DFT results

LiCuSn2 in P-3m1, (11-20)-oriented surface, 4.2 Å film | PBE | WF: 4.27 eV
Cu2ZnSnS4 in I-42m, Bi substituting for Sn, 1 in 4 | PBEsol | a: 5.408 Å | lattice parameter c: 10.81 Å | average nearest-neighbor distance at the 4-coordinate dopant site: 2.623 Å | volumetric strain based on volume per atom: 1.367 %
tetragonal scheelite bismuth vanadium tetraoxide, (001)-oriented surface, 11.6 Å film | PET-OMat-S (machine-learned potential) | surface formation energy: 0.32 J m⁻²
V2Mn in P-3m1, (0001)-oriented surface, 13.0 Å film | PBE (remark: doubtful) | mean distance to the closest neighbouring atom: 2.456 Å | film thickness t from the outermost nuclear positions: 11.76 Å | shortest interatomic distance d_min: 2.421 Å
TiTaRu4Al2 in R-3m, (11-20) surface, 4.3 Å film | PBEsol (remark: doubtful) | DOS within ~0.2 eV of EF: 1.043 states/eV per atom
Bi3SbS2TeSe3 in Cm, atomically thin sheet, 1 layer | r2SCAN+D4 (remark: doubtful) | electron affinity (EA): 5.05 eV
InGaAlAs3 in P3m1, (11-20)-oriented surface, 8.2 Å film | PBEsol | electron affinity (EA): 4.07 eV
ZrSi5N8 in I-4, neutral Si vacancy (site 1 of 2), 28-atom cell, from the pure elements | r²SCAN | formation enthalpy: 8.02 eV